r²SCAN+rVV10 + harmonic transition-state theory on rescaled r²SCAN geometries and vibrations gives migration of the Br interstitial in RuSi (space group Pm-3m, no. 221) (Br displaces a lattice Si atom and takes its site en route, HBr and H2 partial pressures of 1 bar each, dilute-solution approximation, compound formation neglected) (remark: not checked against measurements; the small cell strains the interstitial, raising its energy; the small cell strains the saddle, raising its energy; one saddle of the network is mostly a move of host atoms, with an assumed prefactor; the barrier differs much at the rougher settings that chose the path) a log10 of the permeability in atoms/(m s) (100 °C) of -152.7, a log10 of the permeability in atoms/(m s) (400 °C) of -77.0 and a log10 of the permeability in atoms/(m s) (800 °C) of -41.8.
r²SCAN+rVV10 + harmonic transition-state theory on rescaled r²SCAN geometries and vibrations predicts that migration of the N interstitial in Ni3Al (space group Pm-3m, no. 221) (P_N2 = 1 bar, hypothetical dilute solution with compound formation suppressed) (remark: not checked against measurements; run without spin, though r2SCAN would give the crystal moments; beyond the dilute limit, so only a formal value) has a log10 of the permeability in atoms/(m s) (100 °C) of -8.2.